According to LDA, BGa$_{2}$P$_{3}$ (Cc, no. 9) has a minimum optical phonon frequency ω$_{min}$ at the Γ point (imaginary modes negative) of 100.1 cm⁻¹, a mean electronic dielectric constant ε$_{∞}$ of 11.08 and an orientationally averaged refractive index in the long-wavelength limit of 3.328. At the r2SCAN+rVV10 level, Se (elemental selenium) (P3$_{1}$21, no. 152) ((0001)-plane biaxial strain: +3%, cell clamped out of plane) shows a minimum optical phonon frequency ω$_{min}$ at the Γ point (imaginary modes negative) of 97.27 cm⁻¹. At the PET-OMat-S (machine-learned potential) level, C$_{2}$La$_{3}$Sc$_{3}$Tl$_{2}$ (P-4m2, no. 115) (-3% biaxial strain parallel to (001)) shows an E(ε) − E(0) of 17.25 meV atom⁻¹ and an average in-plane stress (σ$_{xx}$ + σ$_{yy}$)/2 (tensile > 0) of -4.039 GPa. At the PBE level, SrZrO3 (Imma) (remark: doubtful) shows a hole effective mass (harmonic mean over directions) of 2.268 mₑ. At the GFN1-xTB (tight binding) level, a sheet of C (carbon) (uniaxial strain of +1% in the sheet plane, transverse to the shortest primitive vector) shows an E(ε) − E(0) of 2.788 meV atom⁻¹ and a uniaxial stress (tension positive) of 3.403 N/m. According to PBEsol, AlCu (R-3m, no. 166) has an electronic DOS in a window of about ±0.2 eV centered on the Fermi energy of 0.312 states/eV per atom and a mean magnitude of the group velocity on the Fermi surface of 9.833 10⁵ m/s. According to MACE-MPA-0 (machine-learned potential), RbI$_{3}$ (rubidium triiodide) (I4/mmm, no. 139) has an atomic volume of 45.5 Å3/atom. According to GFN1-xTB (tight binding), ordered Sn$_{0.375}$Si$_{0.125}$Ge$_{0.5}$ (P3m1, no. 156) has an atomic volume of 27.0 Å3/atom. At the vdW-DF-cx level, ordered Hf$_{0.5}$Zr$_{0.5}$Cl$_{4}$ (P2, no. 3) shows a calculated lowest direct band-gap energy E$_{dir}$ of 3.462 eV. According to SevenNet-0 (machine-learned potential), F$_{2}$LuN$_{2}$Ta (P-4m2, no. 115) has an enthalpy of formation of -2.26 eV/atom. According to MACE-MPA-0 (machine-learned potential), Ga$_{2}$Y (P6/mmm, no. 191) has a Voigt–Reuss–Hill shear modulus of 52.63 GPa, a Young's modulus (Voigt–Reuss–Hill average) of 127.5 GPa, a stiffness matrix element C11 of 175.5 GPa, a stiffness matrix element C12 of 39.59 GPa, a stiffness matrix element C13 of 48.37 GPa and a stiffness matrix element C33 of 80.34 GPa. According to PBEsol, ordered Si$_{0.5}$Sn$_{0.5}$ (P-6m2, no. 187) has a Voigt–Reuss–Hill shear modulus of 36.74 GPa, a Young's modulus (Voigt–Reuss–Hill average) of 91.93 GPa, a stiffness matrix element C11 of 118.2 GPa, a stiffness matrix element C12 of 37.93 GPa, a stiffness matrix element C13 of 25.83 GPa and a stiffness matrix element C33 of 138.4 GPa. At the r2SCAN level, NbReS$_{4}$ (P-6m2, no. 187) shows an electronic DOS in a window of about ±0.2 eV centered on the Fermi energy of 0.705 states/eV per atom. According to rVV10, Hg$_{8}$SSe$_{6}$W (P3m1, no. 156) has a ρ of 7.597 g/cc, a mean NN distance of 2.650 Å, a cell length a of 4.364 Å, a lattice constant c of 30.41 Å and an average distance from the Hg site to the atoms in its nearest-neighbour shell of 2.935 Å. According to PBE, BiNa$_{2}$O$_{4}$Sb (C2, no. 5) (ordering with C2 symmetry, 67% of pairs unlike) has a ΔE relative to the C2 ordered structure (100% unlike pairs) of 2.887 meV atom⁻¹. According to PBEsol, MnCoFe6 (Pmm2) has an electronic DOS in a window of about ±0.2 eV centered on the Fermi energy of 1.197 states/eV per atom.